DFT results

r2SCAN on HSE06 geometries run on 2H-aluminum nitride, defect pair of a C-for-N substitution and a Ti-for-Al substitution, charge -1, spin 1/2, about Cs symmetry, nucleus: Al with 3 N at 1.91 to 1.92 Å and 1 C at 1.92 Å, 3.0 Å from the atom with the most spin (remark: the isotropic part lacks core polarization) finished: isotropic hyperfine parameter a for ²⁷Al = -4.68 MHz, ²⁷Al dipolar hyperfine coupling b (A∥ = a_iso + 2b) = 0.59 MHz
r2SCAN on HSE06 geometries run on alpha-Al2O3 (R-3c), C on Al's site next to a vacancy of Al, charge +2, spin 2, about C1 symmetry, nucleus: Al with 6 O at 1.83 to 2.01 Å, 1.86 Å from the atom with the most spin (remark: the ground state is unsure; the isotropic part lacks core polarization) finished: isotropic hyperfine parameter a for ²⁷Al = -6.43 MHz, ²⁷Al dipolar hyperfine coupling b (A∥ = a_iso + 2b) = 0.26 MHz